DFT results

cubic PdZrSr$_2$O$_6$ in Fm$\bar{3}$m by r²SCAN (remark: doubtful) → conduction-band effective mass 0.38 m₀
trigonal Bi$_2$SiN$_2$O$_2$ in P$\bar{3}$m1, with the lattice vectors of Bi$_2$CN$_2$O$_2$ by PBEsol → conduction-band effective mass 0.56 m₀
rhombohedral Be$_2$Cd$_3$Se$_4$Te in R3m by HISS+SOC → conduction-band effective mass 0.17 m₀
C2N2O in Pbca by r²SCAN → conduction-band effective mass 0.84 m₀
orthorhombic MoCa$_2$SrN$_4$ in Pmn2$_1$ by N12 → conduction-band effective mass 1.39 m₀
tetragonal Sc$_2$Sr$_2$O$_5$ in P4/mmm by r²SCAN → conduction-band effective mass 0.75 m₀
cubic MgO$_2$ by vdW-DF-C09 (remark: doubtful) → conduction-band effective mass 1.98 m₀
monoclinic C$_6$H$_8$N$_2$O$_2$ in P2$_1$/c, at a pressure of 2 GPa by HSE06+D3(BJ) → conduction-band effective mass 2.24 m₀